| compound | symmetry | system | method | remark | result |
|---|---|---|---|---|---|
| La4Te3S | R-3m, no. 166 | Y_La (next to 6 Te), 1/16 substitution | PBEsol | - | density of states within about 0.4 eV of the Fermi level 0.621 states/eV per atom |
| KLiMnCl6 | P312 | (11-20) surface, 9.3 Å film | HSE06 | doubtful: the cell's symmetry or starting geometry may have kept it from a lower structure | calculated band gap 0.62 eV |
| Ni18Al4GaSi | I4/mmm, no. 139 | - | PET-OMat-S (machine-learned potential) | - | volume 11.2 Å³ per atom |
| ScSb | P63/mmc | neutral Sb vacancy (site 1 of 2), 32-atom cell | r²SCAN | - | mean outward shift of the defect site's first shell of neighbours 0.018 Å; largest shift of a host atom 0.035 Å |